Computed values

Within TASK, an O vacancy with added N near the interface of amorphous HfO2 on amorphous SiO2 (2.0 Å into the amorphous HfO2 from interface 1) (remark: one site in one model; a metastable level in HSE06; the glass itself may hold the carrier; the same calculation in HSE06 missed its lab check) is found to have a (+2/+1) charge transition level above the a-HfO2 VBM of 0.95 eV, a (+1/0) charge transition level above the a-HfO2 VBM of 0.97 eV and a (0/-1) charge transition level above the a-HfO2 VBM of 0.55 eV.